Simulation summary

Compound & Symmetry & System & Method & Remark & Result \\
\hline
acetylacetone (enol) adsorbed on β-Si3N4(10-10) with 4.5 NH2 and 4.5 NH per nm² & - & non-dissociative adsorption, θ = 0.76 nm⁻² & r2SCAN+rVV10 & not checked against measurements; at best metastable, as a reacted form is lower in r2SCAN+rVV10 & adsorption energy (negative if bound) -0.84 eV \\
AlN with dual cation substitution by Zn (16.7%) and Ti (16.7%) in the layered-hexagonal (h-BN-type) phase, layers held planar & - & in-plane lattice fixed to that of wurtzite (0001) at +1% biaxial strain, one Al32Zn8Ti8N48 special quasirandom structure & r2SCAN+rVV10 & - & mean Bader charge of Al 2.52 e; mean Bader charge of Zn 1.14 e; mean Bader charge of Ti 2.04 e; mean Bader charge of N -2.21 e \\
V_O–Al complex (2 Al in place of 2 Hf adjacent to the vacancy) near the HfO2/InGaZnO4 interface (both amorphous) & - & 0.0 Å deep in a-HfO2, measured from interface 1 & HISS & one site in one model; shallow levels aren't counted; the defect moves or rebonds away from this site; includes a wider rearrangement of the stack & stable charge with the Fermi level at the VBM of amorphous InGaZnO4 2 e; stable charge with the Fermi level at the CBM of amorphous InGaZnO4 0.00 e \\
rocksalt MgO & - & substitutional rhodium on the magnesium site (Rh(Mg)), charge-state-specific ground-state geometry & DFT (r2SCAN) & not checked against measurements & transition level above valence band (0/-1) 3.67 eV; pressure coefficient of the transition level's height above the valence band (0/-1) 32 meV/GPa; pressure coefficient of the transition level's depth below the conduction band (0/-1) 30 meV/GPa \\
uncharged 180-degree domain wall in monolayer SnGeSe2 with the SnS structure (Sn and Se below, Ge and Se above) & - & starting wall site a row with the metal on the upper side, wall density two per 10 cells & DFT (LDA) & not checked against measurements; the wall may be at a saddle, and functionals differ widely & wall energy (negative if stripes are preferred) 28.61 meV/Å; wall width (from the steepest gradient between rows) 7.9 Å; peak polar displacement between the walls as a share of the uniform layer's 0.98 \\
4H-SiC & - & substitutional boron on the silicon site paired with a silicon-site vacancy (B(Si)–V(Si)), charge-state-specific ground-state geometry & DFT (r2SCAN) & the spin is unsure; the pair may not be bound; not checked against measurements & relaxation volume (charge -2, Fermi level at the valence band top) -3.5 Å³; relaxation volume (charge -2, Fermi level at the conduction band bottom) -4.2 Å³; slope of the formation energy with tensile biaxial strain in the (001) plane (charge -2, Fermi level at the valence band top) 142 meV/%; slope of the formation energy with tensile strain under uniaxial stress along [100] (charge -2, Fermi level at the valence band top, minimum over orientations) 30 meV/%; slope of the formation energy with tensile strain under uniaxial stress along [100] (charge -2, Fermi level at the valence band top, maximum over orientations) 84 meV/% \\
otherwise H-terminated Si(110) & - & reaction SiHCl3(g) → SiHCl2* + Cl* (dissociative adsorption) at two top atoms that face each other across a trough (bare Si and bare Si), surface cell area 1.25 nm² & HSE06-D3(BJ)//r2SCAN+rVV10 & r2SCAN+rVV10 missed its lab check on barriers & activation barrier (from the adsorbed state) 0.28 eV; transition-state energy (relative to the separated reactants) -0.17 eV; reverse barrier 2.26 eV; overall barrier (largest rise from any state to a later one) 0.28 eV \\
amorphous ternary oxide containing indium and gallium in a mole ratio of 2 to 1 & - & Ga atom (bonded to 4 O; 3.50 Å from the defect) at an O vacancy holding two H (charge +2; as one H on metal and a hydroxyl; the missing O was bonded to 2 In and 2 Ga; nearest metals Ga at 1.9 Å, In at 2.2 Å, In at 2.3 Å, Ga at 3.3 Å and Ga at 3.5 Å) & LAK on r2SCAN geometries & such values missed their lab check; a learned potential made the glass & quadrupole coupling C_Q of ⁷¹Ga -13.1 MHz \\
cleavage of the Si–C bond in SiF3-C(SiH3)3 (model cluster for SiC or SiCO) by aqueous HF2⁻ & - & 3 additional explicit H₂O, etchant at 1 mol L⁻¹, associative reaction path & ωB97M-V/C-PCM//B3LYP-D4 & this method missed its lab check; in ωB97M-V/SMD it lies below a neighboring minimum, so is no barrier from that side & Gibbs energy of the fourth transition state relative to the separated reactants (2 H transfers, 25 °C) 85.2 kJ/mol \\
glassy AlN & - & reaction Al-N + CH3OH → Al-OCH3 + H-N of one molecule with one Al-N bond, at one 1.86 Å bond picked for a low transition state, with the attacked Al bonded to 4 N, and the leaving N to 4 Al at angles of 86°, 107° and 162° to the bond, in the product & r2SCAN+rVV10 & a learned potential made the glass; other bonds change too; the molecule falls apart with no barrier; the attacked bond doesn't fully break & Bader charge of the attacked Al 2.43 e; Bader charge of the leaving N -2.12 e; Bader charge of the molecule's O -1.43 e; Bader charge of the transferred H 0.42 e \\
alpha-GaN & - & substitutional iron on the gallium site paired with a beryllium interstitial defect (Fe(Ga)–Be(i)), charge +2, Cs symmetry, local vibrational mode: the highest of 5 & DFT (r2SCAN) & - & share of the mode's kinetic energy (on the defect's Be) 0.67; share of the mode's kinetic energy (on an N 1.66 Å from the defect's Be) 0.17; share of the mode's kinetic energy (on an N 1.68 Å from the defect's Be, the higher in share of 2 such) 0.04; share of the mode's kinetic energy (on an N 1.68 Å from the defect's Be, the lower in share of 2 such) 0.02; angle of the motion from the c axis (for the defect's Be) 90 degrees \\
dissociation of Si3H8* into SiH3SiH2* and SiH3* on the Si-terminated NbSi2(10-12) slab precovered by CH3O at 7.8 per nm² & - & 1.53 nm² surface supercell & r2SCAN+rVV10//rev-vdW-DF2 & the same calculation in rev-vdW-DF2 missed its lab check on clean surfaces' barriers; the surface itself rearranges; an adsorbed state may be short-lived; it may split as it lands; only an estimate, as no saddle converged & activation barrier from the adsorbed reactant 2.80 eV \\
amorphous Ga-Zn oxide (Ga:Zn = 2:1) & - & O atom (bonded to 3 Ga; 3.64 Å from the defect) (the higher in shift of 2 such) at interstitial H (charge +1; as a hydroxyl; nearest metals Ga at 2.3 Å, Ga at 2.4 Å, Ga at 2.6 Å, Ga at 3.3 Å and Ga at 3.3 Å) & DFT (r2SCAN) & not checked against measurements; a learned potential made the glass; without the cell's charged background, about 0.2 eV higher per unit of positive charge; with the core hole its sign may differ & initial-state O 1s binding-energy shift (relative to its element's mean in the defect-free film) 0.51 eV; initial-state O 1s binding-energy shift (relative to the same atom without the defect) -0.03 eV \\
HfAl intermetallic & Cmcm, No. 63 & additional atom of hafnium, kick-out configuration on an Al site & RPBE + defect scattering theory & not checked against measurements; less reliable, as a host atom has left its site; may depend on the cell's size & residual resistivity in the dilute limit (averaged over directions) 52.2 μΩ cm per at.% \\
amorphous In-Zn oxide (In:Zn = 1:3) & - & In atom (bonded to 5 O; 2.69 Å from the defect) (the lower in coupling of 2 such) at interstitial H (charge +1; as a hydroxyl; nearest metals Zn at 2.4 Å, Zn at 2.5 Å, In at 2.6 Å, In at 2.7 Å and In at 2.7 Å) & LAK on r2SCAN geometries & such values missed their lab check, which had only other elements; a learned potential made the glass; the sign means little, as η is near 1 & quadrupole coupling C_Q of ¹¹⁵In -178 MHz \\
clean α-Al2O3(0001) surface & - & C atom (bonded to 3 H and N; one of 4 alike) of intact adsorbed SiH2(NMe2)2, θ = 0.73 nm⁻² & r2SCAN on r2SCAN+rVV10 geometries & partly dissociated, with a bond stretched by over 18%; a bond of the surface opens & Bader charge of C (ground state) 0.32 e; Bader charge of C (with the core hole, counting its charge) -0.78 e; adsorbate's gain of Bader electrons with the core hole (which overstates the charge transfer) 0.09; range of the initial-state C 1s shifts over the like atoms (highest less lowest) 0.07 eV \\
molybdenum phosphide (MoP) & P-6m2, No. 187 & substitutional zinc on the molybdenum site (Zn(Mo)) & optB86b-vdW on r2SCAN geometries & not checked against measurements & solution energy (against bulk Zn and bulk Mo) 2.80 eV \\
SiI3OH* dissociation to SiI3* + OH* on Mo5Si3(110)-Si & - & - & RPBE//rev-vdW-DF2 & not checked against measurements; an adsorbed state has a lower form, perhaps behind a barrier & reaction energy (each species adsorbed separately) -0.32 eV \\
the aqueous cleavage of the Si-H bond of Si(OH)3-H by HF with H3O⁺ & - & 3 further explicit waters, etchant at 1 mol/L, its parts already together, associative path & LC-ωPBE-D3(BJ)/SMD//B3LYP-D4 & this method missed its lab check; the change with temperature is unreliable & log10 of the Eyring rate per bond in s⁻¹ (80 °C, 1 mol/L of preassociated etchant) -0.2 \\
a regular Al-O bond near the interface of Al2SiO5 on GaN(0001) & - & 1.4 Å into the amorphous Al2SiO5 from interface 1, the Ga face, (0001), of GaN against Al2SiO5, total charge 0, reaction: among the atoms of Al-O + HF, a step that breaks O-H, O-Al, O-Al, Al-F, Al-O and Al-F and forms O-H, Al-O, Al-F and Al-O & DFT (r2SCAN) & one path at one site in one model; a more direct path may be much lower; an end point may not be fully relaxed; more than one step, with one saddle converged; the path dips below its end; only H's modes are counted; not checked against measurements & zero-point correction to the forward barrier (with hydrogen) -0.151 eV; zero-point correction to the forward barrier (with deuterium) -0.107 eV; zero-point correction to the reverse barrier (with hydrogen) -0.128 eV; zero-point correction to the reverse barrier (with deuterium) -0.091 eV; zero-point correction to the reaction energy (with hydrogen) -0.023 eV; zero-point correction to the reaction energy (with deuterium) -0.016 eV \\
β-Ga2O3 & - & substitutional indium on the gallium site paired with substitutional zinc on the gallium site (In(Ga)–Zn(Ga)), charge 0, spin 1/2, on the Ga site with 4 O at a mean 1.84 Å and the Ga site with 6 O at a mean 2.00 Å, about Cs symmetry, nucleus: O with 1 Zn at 2.02 Å and 2 Ga at 2.05 Å, with the most spin & PBEsol on HSE06 geometries & - & isotropic ¹⁷O hyperfine coupling a -22.8 MHz; axial ¹⁷O hyperfine coupling b (A∥ = a + 2b) -79.5 MHz; quadrupole coupling eQVzz/h of ¹⁷O -6.44 MHz; net spin on the atom (in its Voronoi cell) 0.550 electrons \\
Sn_3 on the Ru(0001) surface with θ_H = 1 ML in fcc hollows & - & putative global minimum, unreacted with the surface & DFT-PBEsol & the same calculation in r2SCAN+rVV10 missed its lab check; includes the adatoms' reaction with the surface's H; a cluster reacted with the surface in this method & binding energy per atom against isolated adatoms (positive if bound) 0.07 eV; energy to detach one atom as an isolated adatom 0.08 eV \\
cuprite (Cu2O) & - & hydrogen interstitial defect (H(i)), charge +1, Cs symmetry, local vibrational mode: the 5th highest of 6 found about its light atoms, mostly of atoms other than the defect's H, in a phonon gap & DFT (r2SCAN) & the structure may be metastable in r2SCAN & share of the mode's kinetic energy (on an O 0.98 Å from the defect's H) 0.63; share of the mode's kinetic energy (on a nearby O, the highest in share of 3 such) 0.11; share of the mode's kinetic energy (on a nearby O, the 2nd highest in share of 3 such) 0.05; share of the mode's kinetic energy (on the defect's H) 0.05; share of the mode's kinetic energy (on a nearby O, the 3rd highest in share of 3 such) 0.03 \\
glassy MgSiO3 & - & reaction Mg-O + NH3 → Mg-NH2 + H-O of one molecule with one Mg-O bond, one representative site: d(Mg–O) = 1.96 Å, attacked Mg neighbors 4 O, leaving O neighbors 1 Si + 3 Mg, ∠Mg–O–X = 90°, 95°, 156° from this bond & PBE0-D3(BJ) on r2SCAN+rVV10 geometries & a learned potential made the glass & calculated gap of the cell at Γ (before the molecule comes) 6.20 eV; calculated gap of the cell at Γ (with the molecule beside it, before it reacts) 6.17 eV \\